DFT results

[r²SCAN+rVV10] orthorhombic BaMgSrTe3 (Pnma): average vibrational frequency of the barium atoms = 80 cm^-1, average vibrational frequency of the strontium atoms = 92 cm^-1, average vibrational frequency of the magnesium atoms = 229 cm^-1, average vibrational frequency of the tellurium atoms = 88 cm^-1
[r²SCAN] orthorhombic N3PSr2 (Cmce): static dielectric constant = 15.1
[r²SCAN] monoclinic Ca3Ce2N6Zr (C2/m), at a temperature of 600 K: frequency ω at which the normalized cumulative κL of 100 nm grains reaches 50% = 86 cm^-1, frequency ω at which the normalized cumulative κL of 100 nm grains reaches 90% = 257 cm^-1
[r²SCAN] SmMgIn (P-62m): pressure coefficient of the highest-frequency mode = 7.5 cm-1/GPa, Grüneisen parameter of the highest-frequency mode = 1.60, minimum mode Grüneisen parameter for frequencies at or above 50 cm-1 = 0.9, incompressibility = 56 GPa
[r²SCAN + SOC] BaSrMgAsP (Cmc21): thermoelectric power of the undoped crystal at 600 K = -398 uV/K, thermoelectric power of the undoped crystal at 900 K = -301 uV/K
[r²SCAN+U] trigonal IrNiO6Pt (P-31c), at a temperature of 300 K: Λ_median of heat-carrying phonons = 46 nm, median heat-carrier speed = 2.5 km s⁻¹, κ-weighted median phonon relaxation time = 17 ps
[r²SCAN+U] orthorhombic MoNbO4 (Cmmm): volume per atom = 12.0 Å^3/atom
[r²SCAN + SOC] orthorhombic Ca3OSi (Imma), holes (remark: The undoped crystal's own electrons and holes change the coefficient by 10 μV/K or more up to 10¹⁸ per cm³ at 600 K and up to 10¹⁹ at 900 K, and the second set's often at heavier doping and lower temperature too. Those values hang on the gap, and on giving electrons and holes the same relaxation time. r2SCAN usually makes a gap too narrow. HSE06 gives these bands a gap of 0.58 eV): S at carrier concentration 1e+18 cm⁻³ and T = 900 K = 73 uV/K, S at carrier concentration 1e+19 cm⁻³ and T = 900 K = 226 uV/K, S at carrier concentration 1e+20 cm⁻³ and T = 900 K = 181 uV/K, S at carrier concentration 1e+21 cm⁻³ and T = 900 K = 73 uV/K
[r²SCAN] orthorhombic ClO4PbRe (Pmn21): main Raman peak position = 1005 cm^-1, percent area of the most intense Raman band = 20, scattering efficiency of the strongest Raman line = 400 ×10⁻⁹ per cm per sr, total Raman efficiency S_tot = 2000 ×10⁻⁹ per cm per sr, average ion-clamped dielectric constant = 4.10
[r²SCAN + SOC] elpasolite AlH6LiNa2, holes: S at carrier concentration 1e+18 cm⁻³ and T = 600 K = 658 uV/K, S at carrier concentration 1e+19 cm⁻³ and T = 600 K = 460 uV/K, S at carrier concentration 1e+20 cm⁻³ and T = 600 K = 266 uV/K, S at carrier concentration 1e+21 cm⁻³ and T = 600 K = 104 uV/K
[r²SCAN] pyrochlore Ca2Nb2O7: incompressibility = 155 GPa
[r²SCAN] orthorhombic Mg2N4SiTi (Pmn21): u_rms(Mg) along a at 298 K = 0.069 angstrom, root-mean-square displacement of magnesium atoms along b at 298 K = 0.068 angstrom, root-mean-square displacement of magnesium along the c axis at 298 K = 0.080 angstrom, u_rms(Ti) along a at 298 K = 0.056 angstrom, root-mean-square displacement of titanium atoms along b at 298 K = 0.057 angstrom, root-mean-square displacement of titanium along the c axis at 298 K = 0.063 angstrom